When the SiH(OH)<sub>2</sub>-NHSiH<sub>3</sub> + H<sub>3</sub>O⁺ acid hydrolysis reaction in water (Si–N cleavage, silicon nitride cluster model) (1 M etchant, 3 more waters treated explicitly, associative channel) is calculated with r2SCAN-D4/SMD//B3LYP-D4 (remark: this method missed its lab check), the Gibbs energy of the reactant complex relative to the separated reactants (25 °C) is 25.3 kJ/mol, the Gibbs energy of the intermediate relative to the separated reactants (adduct, 25 °C) is 18.2 kJ/mol, the Gibbs energy of the second transition state relative to the separated reactants (Si-N breaks and H transfer, 25 °C) is 20.4 kJ/mol and the Gibbs energy of the product complex relative to the separated reactants (25 °C) is -35.0 kJ/mol. We ran ωB97M-V/SMD//B3LYP-D4 on the aqueous cleavage of the Si-N bond of Si(NH2)2F-NHSiH3 (a cluster model of silicon nitride) by water (helped by NH3) (3 further explicit waters, etchant at 1 mol/L, associative path) (remark: this method missed its lab check) and found that its Gibbs energy of the reactant complex relative to the separated reactants (25 °C) is 27.3 kJ/mol, its Gibbs energy of the first transition state relative to the separated reactants (Si-O forms and H transfer, 25 °C) is 48.6 kJ/mol, its Gibbs energy of the first intermediate relative to the separated reactants (adduct, 25 °C) is 25.2 kJ/mol, its Gibbs energy of the second intermediate relative to the separated reactants (adduct, 25 °C) is -18.5 kJ/mol, its Gibbs energy of the third intermediate relative to the separated reactants (adduct, 25 °C) is 3.4 kJ/mol and its Gibbs energy of the fourth transition state relative to the separated reactants (H transfer, 25 °C) is 33.2 kJ/mol. We ran LC-ωPBE-D3(BJ)/SMD//B3LYP-D4 on Si–Ge oxidation by HO<sub>2</sub>⁻(aq) in SiGe modeled as the SiH<sub>3</sub>-GeH<sub>3</sub> cluster (3 more waters included explicitly, 1 mol dm⁻³ etchant, oxidation proceeds stepwise) (remark: this method missed its lab check) and found that its Gibbs energy of the reactant complex relative to the separated reactants (25 °C) is 16.5 kJ/mol, its Gibbs energy of the first transition state relative to the separated reactants (Si-O forms, 25 °C) is 38.0 kJ/mol, its Gibbs energy of the intermediate relative to the separated reactants (adduct, 25 °C) is 25.5 kJ/mol, its Gibbs energy of the second transition state relative to the separated reactants (Ge-O forms, Si-Ge breaks and O-O breaks, 25 °C) is 72.3 kJ/mol and its Gibbs energy of the product complex relative to the separated reactants (25 °C) is -416.4 kJ/mol. We ran ωB97M-V/SMD//B3LYP-D4 on the breaking of the Si-N bond in a cluster model of SiBN, Si(NH<sub>2</sub>)<sub>3</sub>-NHBH<sub>2</sub>, by HF with H<sub>3</sub>O⁺ participation in the aqueous phase (extra explicit H2O: 3, etchant: 1 mol/L, preassociated, mechanism: associative) (remark: this method missed its lab check) and found that its Gibbs energy of the reactant complex relative to the separated reactants (25 °C) is -26.1 kJ/mol, its Gibbs energy of the first transition state relative to the separated reactants (Si-O forms, 25 °C) is -20.7 kJ/mol, its Gibbs energy of the first intermediate relative to the separated reactants (adduct, 25 °C) is -43.5 kJ/mol, its Gibbs energy of the second intermediate relative to the separated reactants (adduct, 25 °C) is -93.6 kJ/mol, its Gibbs energy of the third transition state relative to the separated reactants (2 H transfers, 25 °C) is -70.4 kJ/mol and its Gibbs energy of the third intermediate relative to the separated reactants (adduct, 25 °C) is -94.0 kJ/mol. We ran r2SCAN-D4/SMD//B3LYP-D4 on Si–Ge bond cleavage in Si(GeH<sub>3</sub>)<sub>3</sub>-GeH<sub>3</sub> (a cluster model of SiGe) by OH⁻ in aqueous solution (1 M etchant, 3 more waters treated explicitly, associative channel) (remark: this method missed its lab check) and found that its Gibbs energy of the reactant complex relative to the separated reactants (25 °C) is 28.7 kJ/mol, its Gibbs energy of the first transition state relative to the separated reactants (Si-O forms, 25 °C) is 56.8 kJ/mol, its Gibbs energy of the first intermediate relative to the separated reactants (adduct, 25 °C) is 39.6 kJ/mol, its Gibbs energy of the second intermediate relative to the separated reactants (with the bond broken and a new group on the center, 25 °C) is 35.7 kJ/mol, its Gibbs energy of the third transition state relative to the separated reactants (H transfer, 25 °C) is 30.5 kJ/mol and its Gibbs energy of the product complex relative to the separated reactants (25 °C) is -41.3 kJ/mol. We ran r2SCAN-D4/SMD//B3LYP-D4 on the aqueous cleavage of the Si-C bond of SiF-CH2 at a corner of the cage Si4(CH2)6, whose other corners bear H (a cluster model of SiC) by water (3 further explicit waters, in pure water, associative path) (remark: this method missed its lab check) and found that its Gibbs energy of the reactant complex relative to the separated reactants (25 °C) is 20.8 kJ/mol, its Gibbs energy of the first transition state relative to the separated reactants (Si-O forms, 25 °C) is 121.3 kJ/mol, its Gibbs energy of the first intermediate relative to the separated reactants (adduct, 25 °C) is 111.8 kJ/mol, its Gibbs energy of the second intermediate relative to the separated reactants (adduct, 25 °C) is 138.7 kJ/mol, its Gibbs energy of the third transition state relative to the separated reactants (Si-C breaks and H transfer, 25 °C) is 177.6 kJ/mol and its Gibbs energy of the product complex relative to the separated reactants (25 °C) is -62.6 kJ/mol. When the aqueous cleavage of the Ge-Si bond of Ge(SiH3)(OH)2-SiH3 (a cluster model of SiGe) by HF2⁻ (4 further explicit waters, etchant at 1 mol/L, direct path with no adduct) is calculated with ωB97M-V/C-PCM//B3LYP-D4 (remark: this method missed its lab check), the Gibbs energy of the reactant complex relative to the separated reactants (25 °C) is 9.6 kJ/mol, the Gibbs energy of the first transition state relative to the separated reactants (Ge-F forms and Ge-Si breaks, 25 °C) is 124.0 kJ/mol, the Gibbs energy of the intermediate relative to the separated reactants (with the bond broken and a new group on the center, 25 °C) is 118.2 kJ/mol, the Gibbs energy of the second transition state relative to the separated reactants (2 H transfers, 25 °C) is 133.1 kJ/mol and the Gibbs energy of the product complex relative to the separated reactants (25 °C) is -30.1 kJ/mol. We ran LC-ωPBE-D3(BJ)/SMD//B3LYP-D4 on the aqueous cleavage of the Si-Si bond of Si(OH)2F-SiH3 (a cluster model of silicon) by OH⁻ (3 further explicit waters, etchant at 1 mol/L, associative path) (remark: this method missed its lab check) and found that its Gibbs energy of the reactant complex relative to the separated reactants (25 °C) is -17.5 kJ/mol, its Gibbs energy of the first transition state relative to the separated reactants (Si-O forms, 25 °C) is 31.7 kJ/mol, its Gibbs energy of the first intermediate relative to the separated reactants (adduct, 25 °C) is -21.9 kJ/mol, its Gibbs energy of the second transition state relative to the separated reactants (Si-Si breaks, 25 °C) is 20.0 kJ/mol, its Gibbs energy of the second intermediate relative to the separated reactants (with the bond broken and a new group on the center, 25 °C) is -5.5 kJ/mol and its Gibbs energy of the third transition state relative to the separated reactants (H transfer, 25 °C) is -7.2 kJ/mol. When the aqueous oxidation of the Ge-Si bond of Ge(GeH3)2(OH)-SiH3 (a cluster model of SiGe) by H2O2 (3 further explicit waters, etchant at 1 mol/L, multistep oxidation) is calculated with ωB97M-V/SMD//B3LYP-D4 (remark: this method missed its lab check), the Gibbs energy of the reactant complex relative to the separated reactants (25 °C) is 21.1 kJ/mol, the Gibbs energy of the first transition state relative to the separated reactants (Si-O forms and 2 H transfers, 25 °C) is 83.1 kJ/mol, the Gibbs energy of the intermediate relative to the separated reactants (with the bond whole, 25 °C) is 50.8 kJ/mol, the Gibbs energy of the second transition state relative to the separated reactants (Ge-O forms, Ge-Si breaks, O-O breaks and 2 H transfers, 25 °C) is 95.6 kJ/mol and the Gibbs energy of the product complex relative to the separated reactants (25 °C) is -428.7 kJ/mol. When the HF-assisted [GeF<sub>4</sub>-F]⁻ + H2O reaction (Ge–F bond cleavage, aqueous) (1 M etchant, 3 more waters treated explicitly, associative channel) is calculated with LC-ωPBE-D3(BJ)/SMD//B3LYP-D4 (remark: this method missed its lab check), the Gibbs energy of the reactant complex relative to the separated reactants (25 °C) is 31.1 kJ/mol, the Gibbs energy of the first transition state relative to the separated reactants (Ge-O forms, 25 °C) is 38.9 kJ/mol, the Gibbs energy of the intermediate relative to the separated reactants (adduct, 25 °C) is -13.5 kJ/mol, the Gibbs energy of the second transition state relative to the separated reactants (Ge-F breaks and 4 H transfers, 25 °C) is 49.0 kJ/mol and the Gibbs energy of the product complex relative to the separated reactants (25 °C) is 32.8 kJ/mol. We ran ωB97M-V/C-PCM//B3LYP-D4 on the aqueous cleavage of the Si-H bond of SiH(SiH3)2-H (a cluster model of silicon) by water (2 further explicit waters, in pure water, direct path with no adduct) (remark: this method missed its lab check) and found that its Gibbs energy of the reactant complex relative to the separated reactants (25 °C) is 32.2 kJ/mol, its Gibbs energy of the transition state relative to the separated reactants (Si-O forms, Si-H breaks and 3 H transfers, 25 °C) is 151.7 kJ/mol and its Gibbs energy of the product complex relative to the separated reactants (25 °C) is -26.6 kJ/mol. When the aqueous oxidation of the Si-Si bond of SiH2(OH)-Si(SiH3)2GeH3 (a cluster model of SiGe) by HO2⁻ (3 more waters included explicitly, 1 mol dm⁻³ etchant, oxidation proceeds stepwise) is calculated with LC-ωPBE-D3(BJ)/SMD//B3LYP-D4 (remark: this method missed its lab check), the Gibbs energy of the reactant complex relative to the separated reactants (25 °C) is -4.6 kJ/mol, the Gibbs energy of the first transition state relative to the separated reactants (Si-O forms, 25 °C) is 24.8 kJ/mol, the Gibbs energy of the intermediate relative to the separated reactants (adduct, 25 °C) is 7.1 kJ/mol, the Gibbs energy of the second transition state relative to the separated reactants (Si-O forms, Si-Si breaks, O-O breaks and H transfer, 25 °C) is 33.6 kJ/mol and the Gibbs energy of the product complex relative to the separated reactants (25 °C) is -501.0 kJ/mol. When the aqueous cleavage of the Y-O bond of YF2(H2O)-OY(OH)2(H2O) (a cluster model of Y2O3) by HCl (3 further explicit waters, etchant at 1 mol/L, its parts already together, a path on which the metal first binds the new group) is calculated with r2SCAN-D4/SMD//B3LYP-D4 (remark: this method missed its lab check; includes the metal's uptake of water; the metal may hold too few waters; forms with a further bridge, which can be much lower, were left out), the Gibbs energy of the reactant complex relative to the separated reactants (25 °C) is -129.3 kJ/mol, the Gibbs energy of the first transition state relative to the separated reactants (Y-Cl forms, 25 °C) is -109.8 kJ/mol, the Gibbs energy of the intermediate relative to the separated reactants (with the bond whole and a new group other than water on the metal, 25 °C) is -117.6 kJ/mol and the Gibbs energy of the product complex relative to the separated reactants (25 °C) is -91.4 kJ/mol. We ran ωB97M-V/C-PCM//B3LYP-D4 on Si–Si bond oxidation in SiH(SiH<sub>3</sub>)(OH)-SiH<sub>3</sub> (Si cluster model) by aqueous HO<sub>2</sub>⁻ (3 more waters included explicitly, 1 mol dm⁻³ etchant, oxidation proceeds stepwise) (remark: this method missed its lab check) and found that its Gibbs energy of the reactant complex relative to the separated reactants (25 °C) is -18.7 kJ/mol, its Gibbs energy of the first transition state relative to the separated reactants (Si-O forms, 25 °C) is 8.2 kJ/mol, its Gibbs energy of the intermediate relative to the separated reactants (adduct, 25 °C) is -10.3 kJ/mol, its Gibbs energy of the second transition state relative to the separated reactants (Si-O forms, Si-Si breaks, O-O breaks and H transfer, 25 °C) is 5.2 kJ/mol and its Gibbs energy of the product complex relative to the separated reactants (25 °C) is -548.9 kJ/mol. When the aqueous cleavage of the Si-O bond of Si(OSiH3)2(CH3)-OSiH3 (a cluster model of a low-k organosilicate) by HO2⁻ (keeping its O-O bond) (1 M etchant, 3 more waters treated explicitly, associative channel) is calculated with ωB97M-V/SMD//B3LYP-D4 (remark: this method missed its lab check), the Gibbs energy of the reactant complex relative to the separated reactants (25 °C) is 27.0 kJ/mol, the Gibbs energy of the first transition state relative to the separated reactants (Si-O forms, 25 °C) is 44.5 kJ/mol, the Gibbs energy of the intermediate relative to the separated reactants (adduct, 25 °C) is 18.7 kJ/mol, the Gibbs energy of the second transition state relative to the separated reactants (Si-O breaks, 25 °C) is 57.6 kJ/mol and the Gibbs energy of the product complex relative to the separated reactants (25 °C) is 19.4 kJ/mol. We ran PBE0-D3(BJ)/SMD//B3LYP-D4 on the aqueous cleavage of the Si-N bond of Si(OH)3-NH2 (a cluster model of silicon nitride) by water (helped by NH3) (3 further explicit waters, etchant at 1 mol/L, associative path) (remark: this method missed its lab check) and found that its Gibbs energy of the reactant complex relative to the separated reactants (25 °C) is 16.8 kJ/mol, its Gibbs energy of the first transition state relative to the separated reactants (Si-O forms and H transfer, 25 °C) is 43.0 kJ/mol, its Gibbs energy of the first intermediate relative to the separated reactants (adduct, 25 °C) is 14.3 kJ/mol, its Gibbs energy of the second intermediate relative to the separated reactants (adduct, 25 °C) is -2.0 kJ/mol, its Gibbs energy of the third transition state relative to the separated reactants (Si-N breaks, 25 °C) is 9.8 kJ/mol and its Gibbs energy of the product complex relative to the separated reactants (25 °C) is -42.2 kJ/mol.